Calculated properties

## Sc₆MoO₁₂ in R-3, no. 148, (0001) surface
DFT (r2SCAN) results
energy change upon H₂O adsorption on a metal or metalloid ion: -0.82 eV
energy change upon CO adsorption on a metal or metalloid ion: -0.31 eV
adsorption energy difference (CO minus H₂O) at a metal or metalloid cation site: 0.52 eV

## LaFeTeO6 in P-31c, (0001) surface, on: cation
r2SCAN+U results
remark: with the H2O split
energy change upon H₂O adsorption on a metal or metalloid ion: -1.66 eV
adsorption energy difference (CO minus H₂O) at a metal or metalloid cation site: 1.26 eV

## Fe₃CrV₄O₁₆ in C2, no. 5, (110) surface
r2SCAN+U results
energy change upon H₂O adsorption on a metal or metalloid ion: -1.03 eV
energy change upon CO adsorption on a metal or metalloid ion: -0.67 eV
adsorption energy difference (CO minus H₂O) at a metal or metalloid cation site: 0.36 eV

## Fe2GaO2(BO3) in Pbam, (001) surface
r2SCAN+U results
energy change upon H₂O adsorption on a metal or metalloid ion: -0.82 eV
energy change upon NH₃ adsorption on a metal or metalloid ion: -1.07 eV
adsorption energy difference (H₂O minus NH₃) at a metal or metalloid cation site: 0.25 eV

## Zn₂InGaO₅ in P6₃/mmc, no. 194, (10-10) surface
DFT (r2SCAN) results
energy change upon H₂O adsorption on a metal or metalloid ion: -1.19 eV
energy change upon NH₃ adsorption on a metal or metalloid ion: -1.27 eV
adsorption energy difference (H₂O minus NH₃) at a metal or metalloid cation site: 0.08 eV

## RbTl3O5 in Pnma, (001) surface
DFT (r2SCAN) results
energy change upon H₂O adsorption on a metal or metalloid ion: -0.77 eV

## YFeW₂O₈ in P-1, no. 2, (010) surface
r2SCAN+U results
energy change upon H₂O adsorption on a metal or metalloid ion: -0.96 eV
energy change upon NH₃ adsorption on a metal or metalloid ion: -1.05 eV
adsorption energy difference (H₂O minus NH₃) at a metal or metalloid cation site: 0.09 eV

## orthorhombic LiMnO₂, (010) surface
r2SCAN+U results
energy change upon H₂O adsorption on a metal or metalloid ion: -0.38 eV
energy change upon CO adsorption on a metal or metalloid ion: -0.12 eV
adsorption energy difference (CO minus H₂O) at a metal or metalloid cation site: 0.26 eV

## Ca3V2O7 in Cmc21, (010) surface
r2SCAN+U results
remark: with the H2O split
energy change upon H₂O adsorption on a metal or metalloid ion: -1.59 eV
adsorption energy difference (H₂O minus NH₃) at a metal or metalloid cation site: -0.85 eV

## Na₄CoO₃ in Cc, no. 9, (001) surface
r2SCAN+U results
remark: with the H2O split
energy change upon H₂O adsorption on a metal or metalloid ion: -2.02 eV

## ZnWO₄ in P2/c, no. 13, (010) surface
DFT (r2SCAN) results
energy change upon H₂O adsorption on a metal or metalloid ion: -0.78 eV
energy change upon CO adsorption on a metal or metalloid ion: -0.30 eV
adsorption energy difference (CO minus H₂O) at a metal or metalloid cation site: 0.48 eV

## LuWO₄ in P2/c, no. 13, (010) surface
r2SCAN+U results
remark: with the H2O split
energy change upon H₂O adsorption on a metal or metalloid ion: -1.23 eV
adsorption energy difference (CO minus H₂O) at a metal or metalloid cation site: 0.85 eV

## MgHfO₃ in R-3, no. 148, (0001) surface, on: cation
DFT (r2SCAN) results
energy change upon H₂O adsorption on a metal or metalloid ion: -0.98 eV
energy change upon NH₃ adsorption on a metal or metalloid ion: -1.06 eV
adsorption energy difference (H₂O minus NH₃) at a metal or metalloid cation site: 0.09 eV

## La₁₈Ni₁₂O₄₁ in Cm, no. 8, (010) surface
r2SCAN+U results
remark: with the H2O split
energy change upon H₂O adsorption on a metal or metalloid ion: -1.58 eV
adsorption energy difference (CO minus H₂O) at a metal or metalloid cation site: 1.28 eV

## Fe₈O₉ in P-1, no. 2, (20-3) surface
r2SCAN+U results
energy change upon H₂O adsorption on a metal or metalloid ion: -0.93 eV
energy change upon NH₃ adsorption on a metal or metalloid ion: -0.82 eV
adsorption energy difference (H₂O minus NH₃) at a metal or metalloid cation site: -0.10 eV

## Lu2O3 in Ia-3, (111) surface, on: cation
DFT (r2SCAN) results
remark: with the H2O split
energy change upon H₂O adsorption on a metal or metalloid ion: -2.23 eV
adsorption energy difference (H₂O minus NH₃) at a metal or metalloid cation site: -1.28 eV